* Y$_4$RhAl (space group F$\bar{4}$3m, No. 216): r2SCAN reflectance at 450 nm 56 %, reflectance at 550 nm 53 %, reflectance at 633 nm 47 %, reflectance at 650 nm 48 %
* Cs2Pb2Br5F (space group Amm2): r²SCAN+rVV10 density-of-states mass of conduction electrons 0.82 mₑ, CB effective density of states at 300 K 1.9e+19 cm^-3, energy difference between the first and second conduction bands 0.14 eV, effective mass of holes 0.28 mₑ, effective hole mass for density of states calculations 0.31 mₑ, valence band effective density of states N$_v$ at 300 K 4.3e+18 cm^-3